Calculated properties

formula  space group  theory  remark  result
BaMg2S3  No. 63  r²SCAN  -  total magnetic moment per atom 0.00 μB per atom
BaMg2P2  No. 164  r²SCAN0  -  theoretical E_gap 2.63 eV
PrNiO3  No. 167  r²SCAN+DMFT at 600 K, paramagnetic  4f moments left out; 4f levels left out  maximum DMFT instantaneous local moment √⟨m_z²⟩ 1.34 Bohr magnetons; maximum persistent local magnetic moment along one axis in the paramagnetic state (DMFT) 0.55 Bohr magnetons; theoretical energy gap of the paramagnetic state from dynamical mean-field theory 0.0 eV
YCoW2O8  P2  r²SCAN+U  -  ΔH_f -2.44 eV/atom